Simulation summary

When the (11-20) surface of Pb2 S1 Se1 [No. 166] (thickness t = 4.2 Å) is calculated with GGA-PBE, the E_vac − E_CBM is 3.1 eV.

When a free-standing 2D crystal of Ge1 O3 Ti1 [No. 148] (1 monolayer) is calculated with vdW-DF-cx, the E_vac − E_CBM is 3.9 eV.

We ran RPBE on a sheet of GeSe and found that its E_vac − E_CBM is 3.2 eV.

We ran HSE06+D3(BJ) on a free-standing 2D crystal of Bi2 Sb4 Se9 and found that its E_vac − E_CBM is 4.7 eV.

We ran LDA on a free-standing 2D crystal of O6 Sn5 Zn1 [No. 6] (1 monolayer) (remark: doubtful) and found that its E_vac − E_CBM is 2.6 eV.

When the (110) surface of Al1 N3 Sc2 [No. 139] (thickness t = 8.8 Å) is calculated with r2SCANh, the E_vac − E_CBM is 2.3 eV.

We ran HSE03 on a sheet of HfSe2 and found that its E_vac − E_CBM is 4.9 eV.

When the (100) surface of O4 Sn1 Ti1 [No. 119] (thickness t = 3.9 Å) is calculated with PBEsol+U, the E_vac − E_CBM is 5.0 eV.

We ran PBE0 on a free-standing 2D crystal of Mo1 Se1 Te1 [No. 186] (2 monolayers) (remark: doubtful) and found that its E_vac − E_CBM is 3.1 eV.

We ran r2SCAN+D3(BJ) on a free-standing 2D crystal of Ga5 In1 S2 Se4 [No. 8] (2 monolayers) (remark: doubtful) and found that its E_vac − E_CBM is 3.9 eV.

When the (100) surface of Mg4 O5 Zn1 [No. 12] (thickness t = 8.6 Å) is calculated with GGA-PBEsol, the E_vac − E_CBM is 4.2 eV.

When the (0001) surface of Y2O3 [R-3c] (5.0 Å film) is calculated with GGA-PBEsol, the E_vac − E_CBM is 1.2 eV. Experiment gives Y2O3 (Ia-3) an electron affinity of 1.84 eV.

When the (11-20) surface of norsethite BaMgC2O6 [No. 166] (thickness t = 7.5 Å) is calculated with HSE06@PBE, the E_vac − E_CBM is 2.1 eV.

When a free-standing 2D crystal of 4H-GaSe (2 monolayers) is calculated with PBE+D4, the E_vac − E_CBM is 3.9 eV. When GaSe (phase not stated) is measured, the electron affinity is 3.35 eV.

When a sheet of As4SeS5 is calculated with revTPSS, the E_vac − E_CBM is 3.7 eV.

When the (11-20) surface of Mg1 O2 Zn1 [No. 160] (thickness t = 4.9 Å) is calculated with GGA-PBE, the E_vac − E_CBM is 3.5 eV.

When the (11-20) surface of As4 In5 Sb1 [No. 160] (thickness t = 4.4 Å) is calculated with LDA, the E_vac − E_CBM is 3.8 eV.

We ran WC on the (11-20) surface of Mg1 Te5 Zn4 [No. 160] (thickness t = 6.5 Å) and found that its E_vac − E_CBM is 3.5 eV.

When the (010) surface of Ge1 Sb2 Se2 Sn1 Te3 [No. 8] (thickness t = 11.8 Å) is calculated with GGA-PBEsol, the E_vac − E_CBM is 4.0 eV.

When the (110) surface of zinc-blende GaAs [F-43m] (4.1 Å film) is calculated with MS2, the E_vac − E_CBM is 3.7 eV. In experiments on it, the electron affinity is 4.07 eV (single crystal, (110) face, photoelectric threshold minus gap).

We ran r²SCAN on the (110) surface of NaAgO [F-43m] (9.9 Å film) and found that its E_vac − E_CBM is 3.3 eV.

When the (110) surface of rocksalt NaI (thickness t = 11.3 Å) is calculated with r²SCAN, the E_vac − E_CBM is 1.9 eV. Measurements on NaI (Fm-3m) find an electron affinity of 1.5 eV.

We ran GGA-PBEsol on the (001) surface of theta-Al2O3 [No. 12] (thickness t = 21.9 Å) and found that its E_vac − E_CBM is 3.8 eV. Experiment gives Al2O3 (phase not stated) an electron affinity of 1.35 eV.

We ran GGA-PBE on the (100) surface of Cd1 Mn1 S2 [No. 31] (thickness t = 4.1 Å) and found that its E_vac − E_CBM is 4.1 eV.

When the (001) surface of Na2CuInP2 [P-4m2] (21.3 Å film) is calculated with HSE, the E_vac − E_CBM is 1.8 eV.

We ran LDA on a free-standing 2D crystal of Bi2 Sb4 Te9 [No. 12] (2 monolayers) and found that its E_vac − E_CBM is 4.4 eV.

When the (11-20) surface of Cs2 F1 I1 [No. 166] (thickness t = 4.8 Å) is calculated with GGA-PBEsol, the E_vac − E_CBM is 0.4 eV.

We ran GGA-PBEsol on the (001) surface of Al2 Ga2 O8 Si1 [No. 12] (thickness t = 22.5 Å) and found that its E_vac − E_CBM is 5.1 eV.

We ran GGA-PBEsol on the (010) surface of ZrO2 [Pnma] (6.8 Å film) and found that its E_vac − E_CBM is 2.3 eV. Experiment gives ZrO2 (phase not stated) an electron affinity of 2.07 eV.

We ran PBE+D4 on the (11-20) surface of Al1 Ga1 N1 P1 [No. 156] (thickness t = 3.5 Å) and found that its E_vac − E_CBM is 3.2 eV.

We ran LDA on the (0001) surface of alpha-quartz GeO2 [P3221] (7.7 Å film) and found that its E_vac − E_CBM is 6.0 eV.

We ran GGA-PBE on the (100) surface of Ge1 Si5 [No. 119] (hydrogen-terminated film, 7.8 Å thick) and found that its E_vac − E_CBM is 3.5 eV.